Simulation summary

compound  symmetry  case  method  remark  electron effective mass m* [m₀]
AgNO2  No. 44  under uniaxial strain of +2.4% in the [100] direction, other dimensions fixed  r2SCAN+D3(BJ)  -  1.67
AlPb2TaO6  No. 25  at the lattice parameters of ScPb2TaO6  PBEsol  -  0.40
LaScSi2O7  No. 5  at the lattice parameters of LaLuSi2O7  revTPSS  -  2.23
SrSnO2  No. 99  -  mBJ  -  0.60
Zn3SeTe2  No. 156  -  rSCAN  -  0.13
Mo2SSe2Te  No. 11  -  r2SCAN+D3(BJ)  -  0.67
In2Al3P5  Imm2  -  PBEsol  -  0.34
K2PtC2  P-3m1  -1% biaxial strain in the (0001) plane  GLLB-SC  doubtful: the differences between the cells may be largely numerical noise or rounding  0.37